Computed values

compound, space group, method, ΔE_f [eV per atom]
tetragonal Al₂MnTe₄, I4̄, DFT-r2SCAN, -0.58